{"formula": "amorphous InGaZnO_x (In/Ga/Zn molar ratio 1/1/2)", "case": "O atom (bonded to 2 In, 1 Ga and 1 Zn at 1.90 to 2.25 Å), defect-free, quenched sample 7", "xc": "DFT-r2SCAN", "remark": "such values missed their lab check; a learned potential made the glass", "C_Q(¹⁷O) [MHz]": -2.05, "EFG asymmetry parameter η": 0.31}
{"formula": "uncoated rutile-phase TiO2(110)", "case": "ordered monolayer of the carboxylic acid C9H18O2 (R-COOH → RCOO* + H*, R = octyl, H* on a surface anion), 2.61 molecules per nm², 1 per cell", "xc": "BEEF-vdW on rev-vdW-DF2 geometries", "remark": "not checked against measurements; sensitive to the slab's thickness", "per-molecule reaction energy ΔE_r (from the uncoated surface and gaseous reactant, ΔE_r < 0 favorable) [eV]": -1.74}
{"formula": "product complex of the gas-phase protolysis Sc(Me-amd)Cp2 + HI → Sc(Me-amd)CpI + CpH", "case": "singlet; Me-amd: N,N'-dimethylacetamidinate", "xc": "ωB97X-D3(BJ)", "S_rel (298 K, 1 bar, separated reactants as zero) [J/(mol K)]": -151.3, "overall charge on the first reactant's atoms by Hirshfeld (stockholder) partitioning [e]": 0.24}
{"formula": "amorphous In-Zn oxide (In:Zn = 2:1)", "case": "O atom (bonded to 2 In and 1 Zn; 3.10 Å from the defect) at interstitial H (charge -1; as a hydroxyl; nearest metals Zn at 2.4 Å, In at 2.8 Å, In at 2.9 Å, In at 3.0 Å and In at 3.1 Å)", "xc": "DFT-r2SCAN", "remark": "not checked against measurements; a learned potential made the glass; metals trap two of the electrons, and in HSE06 such forms are almost never as stable as charge +1; without the cell's charged background, about 0.2 eV higher per unit of positive charge; with the core hole its sign may differ", "initial-state contribution to the O 1s binding energy shift from the average over O atoms in the defect-free film [eV]": 0.13, "ΔE_B(O 1s, initial state) with respect to the same site in the defect-free cell [eV]": 0.27}
{"formula": "Si(110) with adsorbed H covering the rest of the surface", "case": "band of the O-H stretch of OH bonded to Si (one mode per cell) at the reacting site after the step H2O(g) → OH* + H* (at two bonded surface atoms (bare Si and bare Si)), 1.3 nm² cell", "xc": "rev-vdW-DF2", "remark": "the product may have lower forms", "average interatomic distance in the bonds that stretch [Å]": 0.975}
{"formula": "the aqueous equilibrium [NbO(H3SiO4)(OH)2(H2O)2] + H4SiO4 ⇌ [NbO(H3SiO4)2(OH)(H2O)2] + H2O", "case": "ligand, in any protonation state: silicate", "xc": "ωB97M-V/C-PCM//B3LYP-D4 with no outer waters", "remark": "not checked against measurements, and ωB97M-V/SMD's mean absolute error on binding constants is 9.3 log units", "log K value for the reaction at 25 °C": 1.6}
{"formula": "reaction Zr(N(CH3)2)3(Cp)* → Zr(N(CH3)2)2(Cp)* + N(CH3)2* on Al-terminated D023-ZrAl3(110)", "xc": "harmonic transition-state theory on RPBE//rev-vdW-DF2", "log10 k_b (s⁻¹ per site, unit coverages) at 300 °C": -8.7, "log10 of the reactive sticking probability at 300 °C": -19.0}
{"formula": "bare, unpassivated (-111) surface of the monoclinic polymorph of ZrO2", "case": "Cl atom (in Cl3Ti; bonded to Ti) of the adsorbed product of the step TiCl3* → TiCl2* + Cl* (earlier: TiCl4 dissociates at its bond to Cl), coverage 0.75 per nm²", "xc": "PBEsol ΔSCF on r²SCAN+rVV10 geometries", "remark": "not checked against measurements; the product may have lower forms", "Cl 2p3/2 XPS chemical shift referenced to the Cl atom bonded to Ti in the free TiCl4 molecule [eV]": -2.24}
{"formula": "the reaction Ta(N(CH3)2)5(NH3)* → Ta(N(CH3)2)5(NH2)* + H* on N-terminated ε-TaN(10-11)", "xc": "rev-vdW-DF2", "remark": "further bonds break past the saddle", "N-H bond length in the transition state (breaking bond) [Å]": 1.30, "modulus of the imaginary harmonic frequency of the transition structure on a rigid slab [cm^-1]": 1228, "Q_ads^TS (Bader, net) [e]": -0.36, "E_ZPE(TS) − E_ZPE(IS) [eV]": -0.15}
{"formula": "an N dangling bond (backed by two Ga and one Al) near the interface of Si3N4 on the polar faces of Al0.25Ga0.75N", "case": "0.9 Å into the Al0.25Ga0.75N from interface 2, the N face, (000-1), of Al0.25Ga0.75N against Si3N4, total charge +1, reaction: N-H + H on an anion → bare N + H2", "xc": "HISS", "remark": "one path at one site in one model; a lower spin state wasn't relaxed; not checked against measurements", "saddle-point energy referenced to the lone neutral dangling bond, a free H2 molecule and a hole at the Al0.25Ga0.75N VBM [eV]": -0.62}
{"formula": "amorphous InGaZnO_x (In/Ga/Zn molar ratio 4/1/1)", "case": "mean spectrum of 8 random O atoms, defect-free, quenched sample 6, 1 eV broadening, energy scale calibrated to ZnO's measured peak", "xc": "r²SCAN with a full core hole", "remark": "not checked against measurements; a learned potential made the glass", "O K-edge peak absorption cross section (single peak) [Mb]": 0.95}
{"formula": "reaction Ni(tmeda)Cl* → NiCl* + tmeda* on Al-terminated NiAl(100)", "case": "tmeda: tetramethylethylenediamine", "xc": "harmonic transition-state theory on r²SCAN+rVV10//rev-vdW-DF2", "remark": "the same calculation in rev-vdW-DF2 missed its lab check on barriers; no saddle was found on the path", "log10 k_fwd (s⁻¹) at 200 °C": 7.6, "log10 k_fwd (s⁻¹) at 300 °C": 8.8, "log10 k_fwd (s⁻¹) at 400 °C": 9.6, "log10 k_b (s⁻¹ per site, unit coverages) at 300 °C": 11.1}
{"formula": "β-Si3N4(0001) surface with 6.0 OH groups and 6.0 NH groups per nm²", "case": "etch step (*N)2(*NH)Si(OH) + HF(g) + NH3(g) → (*N)2(*NH)SiF + H2O(g) + NH3(g) (HF replacing OH, with NH3 as the proton's relay), 1.50 nm² cell", "xc": "RPBE//r²SCAN+rVV10", "remark": "r2SCAN+rVV10 missed its lab check on barriers; a higher saddle may lie on the way; a lower path may exist; the saddle covers only a later part of the step; the saddle covers only part of the step; the surface is metastable, as it has a lower form", "reverse activation energy relative to the adsorbed products [eV]": 1.60}
{"formula": "parallel-oriented AlS-on-HfS2 heterobilayer (GaSe-type AlS), AbC-AbbA", "case": "sites lettered from the bottom, anions in capitals, strained to a common lattice", "xc": "HSE06-D3(BJ) on r²SCAN+rVV10 geometries", "remark": "not checked against measurements", "electrostatic potential difference (vacuum above minus vacuum below) [mV]": 34.3}
{"formula": "unmodified RuAl (110) surface", "case": "ordered monolayer of the carboxylic acid C9H18O2 (R-COOH → RCOO* + ½ H2, R = octyl), 3.19 molecules per nm², 2 per cell", "xc": "rev-vdW-DF2", "remark": "this kind of calculation missed its lab check; r2SCAN+rVV10's magnetism here may be an artefact", "film thickness from the topmost atom of the uncoated substrate to the topmost atom of the monolayer, ignoring hydrogen [Å]": 8.9}
{"formula": "reactant complex of the gas-phase oxidative addition Rh(MeCp) + PH3 → RhH(MeCp)(PH2)", "case": "triplet", "xc": "ωB97X-D3(BJ)", "phosphorus–hydrogen distance for the bond that the reaction cleaves [Å]": 1.41, "P-H Mayer bond order (bond broken by the reaction)": 0.94, "Rh–P distance (bond formed in the reaction) [Å]": 2.25, "MBO(Rh–P) for the bond formed during the reaction": 0.87, "Rh–H distance (bond formed in the reaction) [Å]": 3.14, "MBO(Rh–H) for the bond formed during the reaction": 0.00}
{"formula": "gas-phase dissociation MoCl3(NCMe)2⁻ (in loosely held pieces) → MoCl2(NCMe)2⁻ (rearranged) + Cl", "case": "NCMe: acetonitrile", "xc": "ωB97M-V//ωB97X-D3(BJ)", "remark": "not checked against measurements; a ground state's spin is unsure; the ion may have a lower form", "dissociation energy at 0 K [eV]": 3.56}
{"formula": "alpha-cristobalite SiO2 (101) surface carrying 4.9 × 10¹⁴ single silanols/cm²", "case": "loss peak (mostly the bend of OH bonded to La and Si) in the infrared difference spectrum (after less before, reacting groups only, field normal to the surface, 20 cm-1 line width) of the step La-O-H* + Hf(NMe2)4 → La-O-Hf(NMe2)3* + HNMe2 (earlier: LaCp3 binds at O-H and loses Cp as CpH, then H2O replaces the grafted group's Cp with OH, releasing CpH (twice)), 1.6 nm² cell", "xc": "r²SCAN+rVV10", "remark": "not checked against measurements; other bonds also changed, which the equation doesn't show; the product may have lower forms", "IR intensity loss per cell (equivalent single line of the same peak height) [km/mol]": 42}
{"formula": "Si0.5Ge0.5(100)-(2×1), with one H on each dimer atom", "case": "reacted C2H2 (inserted into a surface Ge-Si bond), coverage 0.82 per nm²", "xc": "r²SCAN on r²SCAN+rVV10 geometries", "remark": "one random arrangement of the alloy; other products may be lower", "vacuum-level shift upon adsorption (vs. the adsorbate-free surface) [eV]": -0.19}
{"formula": "ZrO2:N,H in the polar Pca21 orthorhombic phase, 1.56% N and 1.56% H anion-site substitution", "case": "stress-free, Zr32O62NH cell, uniform polarization reversal through the tetragonal structure", "xc": "HSE06 on r²SCAN+rVV10 geometries", "remark": "not checked against measurements", "barrier height for polarization switching [meV per formula unit]": 38.7}
{"formula": "transition state of the gas-phase ligand exchange SiH(CH3)3 + Si(CH3)3(N(CH3)2) → SiH(CH3)2(N(CH3)2) + Si(CH3)4", "case": "singlet path", "xc": "ωB97X-D3(BJ)", "Si-C distance (forming bond) [Å]": 2.28, "BO_Mayer(Si–C) of the forming bond": 0.56}
{"formula": "amorphous InGaZnO_x (In/Ga/Zn molar ratio 3/2/1)", "case": "O atom (of a hydroxyl; neighbours Zn at 1.93 Å (which has 4 O), Zn at 1.94 Å (4 O); H at 0.983 Å; 0.98 Å from the defect) at interstitial H (charge +1; as a hydroxyl; nearest metals Zn at 2.4 Å, Ga at 2.5 Å, Zn at 2.5 Å, In at 2.9 Å and In at 3.1 Å)", "xc": "LAK with a full core hole on r²SCAN geometries", "remark": "such values missed their lab check; a learned potential made the glass", "E_onset(with defect) − E_onset(without defect) for the same atom's O K-edge absorption [eV]": 1.35, "centre-of-gravity shift of the O K-edge absorption spectrum with respect to the same atom in the defect-free cell [eV]": 0.92}
{"formula": "the gas-phase ligand exchange SiH2I2 + SiCl(CH3)3 → SiH2ClI + SiI(CH3)3", "xc": "CCSD(T)//ωB97X-D3(BJ)", "remark": "not checked against measurements", "enthalpy change of the reaction at 298 K [kJ/mol]": 1.2}
{"formula": "Ni2Al3", "sg": "P-3m1", "case": "interstitial Br, most stable site, Br taken from Br2 gas", "xc": "r²SCAN+rVV10 on rescaled r²SCAN geometries", "remark": "not checked against measurements; the lowest interstitial has a host atom off its site, which may take a high barrier to reach", "solution energy without ZPE correction [eV]": 3.17, "heat of solution with the ZPE correction calculated in r2SCAN [eV]": 3.19}
{"formula": "reaction of RuClF4 with HCl to form RuCl2F3 and HF in the gas phase", "xc": "transition-state theory with Eckart tunneling on ωB97M-V//ωB97X-D3(BJ)", "remark": "this method missed its lab check on rates; overstated, as the saddle lies below the reactants", "log10 of the high-pressure-limit rate constant (cm³ molecule⁻¹ s⁻¹) at 100 °C": -9.9, "log10 of the high-pressure-limit rate constant (cm³ molecule⁻¹ s⁻¹) at 200 °C": -10.4, "log10 of the high-pressure-limit rate constant (cm³ molecule⁻¹ s⁻¹) at 300 °C": -10.9, "log10 of the high-pressure-limit rate constant (cm³ molecule⁻¹ s⁻¹) at 400 °C": -11.1}
{"formula": "cubic Y2O3", "sg": "Ia-3, cubic", "case": "substitutional Cu on the Y site, on the Y site with 6 O neighbours at a mean 2.28 Å, net spin 2 μB at charge 0 and 1 μB at charge -1, in a metastable form at charge -1", "xc": "DFT-r2SCAN", "remark": "such energies were too low in their lab check", "classical (Franck-Condon) emission energy for radiative electron capture at charge 0 [eV]": 2.09, "vertical absorption energy for exciting an electron from the defect at charge -1 to the conduction band [eV]": 4.24}
{"formula": "the reaction Ti(CH3CH(CH2)O)(CH3CH(CH3)O)3* → Ti(CH3CH(CH3)O)3* + CH3CH(CH2)O* on Si/Ti-terminated Ti5Si3(0001)", "xc": "rev-vdW-DF2", "remark": "this method missed its lab check; the program warned about an electronic state; the barrier may be too low, as DFT didn't follow the whole path", "E_a from the adsorbed reactant [eV]": 0.27}
{"formula": "pristine Al(111)", "case": "ordered monolayer of the carboxylic acid C13H26O2 (R-COOH → RCOO* + ½ H2, R = dodecyl), 4.15 molecules per nm², 2 per cell", "xc": "rev-vdW-DF2", "no. of gauche bonds in tails [per cell]": 0, "number of adsorbate–surface bonds averaged over the molecules [per molecule]": 2, "average adsorbate–substrate bond length d(O–Al) [Å]": 1.93}
{"formula": "pristine Cu(111)", "case": "O atom (bonded to C and Ti; one of 2 alike) of intact adsorbed Ti(OMe)4, coverage 1.14 per nm²", "xc": "r²SCAN on r²SCAN+rVV10 geometries", "ground-state Bader charge of O [e]": -1.11, "full span of initial-state O 1s XPS shifts within the set of like atoms (highest − lowest) [eV]": 0.24}
{"formula": "AlSb (space group F-43m) doped with 2.7×10²⁰ cm⁻³ Mg occupying 1.56% of the Al sublattice", "case": "periodic array of neutral dopants, at the undoped r2SCAN+rVV10 lattice, no spin-orbit coupling", "xc": "LAK on r²SCAN geometries", "remark": "not checked against measurements", "shift of the valence band maximum on doping, referenced to the host atomic cores [eV]": 0.048, "VBM spectral weight [%]": 94, "Mg contribution to the valence band maximum [%]": 0.4, "conduction-band shift ΔE_c relative to the undoped crystal, aligned at the host cores [eV]": 0.023, "fraction of spectral weight preserved at the conduction band edge [%]": 99, "CBM weight on Mg [%]": 0.1}
{"formula": "TaSi2", "sg": "P6222, hexagonal", "case": "Pd impurity, rich limits set by the pure elements or spontaneous vacancies, ignoring other compounds", "xc": "RPBE on r²SCAN geometries", "remark": "the same calculation in r2SCAN missed its lab check", "Ta-rich equilibrium activation enthalpy of diffusion via V_Si, with its most stable site as the zero of energy [eV]": 1.88, "equilibrium activation energy for diffusion by the Si vacancy mechanism, relative to its most stable site (Si-rich limit) [eV]": 2.62}
{"formula": "MgZnO2", "sg": "Pmc21", "case": "P on O's site, an ordered alloy, on the 2a site with 2 Mg + 2 Zn neighbours at a mean 1.98 Å", "xc": "DFT-HSE06", "nearest-neighbour P–O distance, charge state +1 [Å]": 1.79, "off-center displacement of P (charge state +1) [Å]": 0.54, "nearest-neighbour P–Zn distance, charge state 0 [Å]": 2.24, "off-center displacement of P (charge state 0) [Å]": 0.10, "nearest-neighbour P–Zn distance, charge state -1 [Å]": 2.21, "off-center displacement of P (charge state -1) [Å]": 0.04}